| formula | space group | case | measured | functional | remark | result |
|---|---|---|---|---|---|---|
| L10 FeNi | - | under +2.25% shear between [100] and [001] | unstrained Fe0.5Ni0.5 (alloy, Fm-3m): ordered moment 2.6 μB (for Fe, neutron diffraction and magnetometry) | rev-vdW-DF2+SOC | - | mean density of states in a window of roughly ±0.2 eV centred on EF 0.646 states/eV per atom; max. atomic spin moment ms 2.493 Bohr magnetons; magnitude of the largest atomic orbital magnetic moment 0.047 Bohr magnetons |
| trigonal As2CaLaPd2 | P-3m1 | under biaxial strain of -2.25% in the (0001) plane | - | r²SCAN | - | mean density of states in a window of roughly ±0.2 eV centred on EF 0.218 states/eV per atom; ΔE vs. the undeformed cell 18.34 meV atom⁻¹; mean in-plane normal stress in the tension-positive convention -6.156 GPa |
| LaPtPb2Si | I4mm | - | - | OFR2 | - | mean density of states in a window of roughly ±0.2 eV centred on EF 0.294 states/eV per atom |
| tetragonal Au2BCoMg | P4/mmm | constrained to the MgCoCu2B lattice | - | GGA-PBEsol | - | mean density of states in a window of roughly ±0.2 eV centred on EF 0.537 states/eV per atom; spin polarization around the Fermi energy -35.64 %; max. atomic spin moment ms 0.501 Bohr magnetons |
| orthorhombic CrMn3Ni2 | Amm2 | at 8 GPa | - | mBEEF | - | mean density of states in a window of roughly ±0.2 eV centred on EF 1.212 states/eV per atom |
| orthorhombic ordered In0.5Ga0.5Sb | Cmmm | - | - | HSE06 | - | mean density of states in a window of roughly ±0.2 eV centred on EF 0.446 states/eV per atom |
| MnFe5Cd4 | P4/mmm | on the lattice of MnFe5Ga4 | - | GGA-PBEsol | - | mean density of states in a window of roughly ±0.2 eV centred on EF 0.878 states/eV per atom; spin polarization around the Fermi energy -20.23 %; max. atomic spin moment ms 1.993 Bohr magnetons; magnetocrystalline anisotropy energy (MAE, easy axis positive) 0.027 meV atom⁻¹; magnetocrystalline anisotropy energy density (positive for an easy axis) 0.382 MJ/m³; orbital moment m_orb of the most strongly magnetic element 0.055 Bohr magnetons |
| hexagonal C2GaSiZr4 | P-6m2 | - | - | r²SCAN | - | mean density of states in a window of roughly ±0.2 eV centred on EF 0.337 states/eV per atom |
| rhombohedral Al2Ni4SnY | R-3m | - | - | vdW-DF2 | - | mean density of states in a window of roughly ±0.2 eV centred on EF 0.716 states/eV per atom |
| Ni3B2 | Immm | +2% uniaxial strain along [001], other dimensions held | - | GGA-PBEsol | - | mean density of states in a window of roughly ±0.2 eV centred on EF 0.412 states/eV per atom; ΔE vs. the undeformed cell 3.835 meV atom⁻¹; applied uniaxial stress (σ > 0 for tension) 7.258 GPa |
| CaCu4P2 | Cmmm | - | - | MS-PBEl | - | mean density of states in a window of roughly ±0.2 eV centred on EF 0.276 states/eV per atom |
| cubic BaCuZn3 | Pm-3m | constrained to the BaPtZn3 lattice | - | r²SCAN | - | mean density of states in a window of roughly ±0.2 eV centred on EF 0.579 states/eV per atom; Hill shear modulus 21.67 GPa; VRH-averaged elastic modulus E 54.28 GPa; C11 96.94 GPa; C12 6.31 GPa; C44 12.57 GPa |
| tetragonal AuMgZr | P4/nmm | - | - | mTASK | - | mean density of states in a window of roughly ±0.2 eV centred on EF 0.290 states/eV per atom |
| Hf2NbS5Te | Cm | - | - | r²SCAN+D3(BJ) | - | mean density of states in a window of roughly ±0.2 eV centred on EF 0.372 states/eV per atom |
| TaMo | Pm-3m | - | - | HSE12s | - | mean density of states in a window of roughly ±0.2 eV centred on EF 0.611 states/eV per atom; Fermi-surface average of vF 7.855 10⁵ m/s |
| orthorhombic Cu3Hf2Pt3 | Pmmm | at 6 GPa | - | MS1 | - | mean density of states in a window of roughly ±0.2 eV centred on EF 0.669 states/eV per atom |
| tetragonal IrMnRuTi | P4_2/mmc | - | - | r²SCAN+rVV10 | - | mean density of states in a window of roughly ±0.2 eV centred on EF 0.461 states/eV per atom; spin polarization around the Fermi energy 73.77 %; max. atomic spin moment ms 3.717 Bohr magnetons |
| Co3Pd4Ni | Pmm2 | +0.5% uniaxial strain along [010] | - | GGA-PBEsol | - | mean density of states in a window of roughly ±0.2 eV centred on EF 1.180 states/eV per atom; spin polarization around the Fermi energy -76.91 %; max. atomic spin moment ms 1.994 Bohr magnetons; ΔE vs. the undeformed cell 0.296 meV atom⁻¹; applied uniaxial stress (σ > 0 for tension) 1.366 GPa |
| B19 NbPt | - | under +3% shear between [001] and [100] | - | r²SCAN | - | mean density of states in a window of roughly ±0.2 eV centred on EF 0.825 states/eV per atom; Fermi-surface average of vF 4.126 10⁵ m/s; ΔE vs. the undeformed cell 4.787 meV atom⁻¹; shearing stress 3.178 GPa |
| LaAu6Si2 | P4/mmm | -1.6% biaxial strain in the (001) plane | - | GGA-PBEsol | - | mean density of states in a window of roughly ±0.2 eV centred on EF 0.328 states/eV per atom; mean in-plane normal stress in the tension-positive convention -1.444 GPa |
| orthorhombic PdTa6V2 | Immm | +1.5% [010] uniaxial strain | - | BEEF-vdW | - | mean density of states in a window of roughly ±0.2 eV centred on EF 0.958 states/eV per atom; ΔE vs. the undeformed cell 2.274 meV atom⁻¹; applied uniaxial stress (σ > 0 for tension) 2.667 GPa |
| orthorhombic CuRu4 | Immm | - | - | r²SCAN | - | mean density of states in a window of roughly ±0.2 eV centred on EF 1.004 states/eV per atom |
| trigonal HfTe6Ti2 | P-31m | under biaxial strain of -1.2% in the (0001) plane | - | TM | doubtful: the average over energy may be far from the value at the Fermi level itself, and can even change the other way | mean density of states in a window of roughly ±0.2 eV centred on EF 0.443 states/eV per atom |
| SrPtSn2Ge | I4mm | - | - | r²SCAN | - | mean density of states in a window of roughly ±0.2 eV centred on EF 0.256 states/eV per atom; Hill shear modulus 31.68 GPa; VRH-averaged elastic modulus E 83.31 GPa; C11 116.3 GPa; C12 45.88 GPa; C13 58.13 GPa |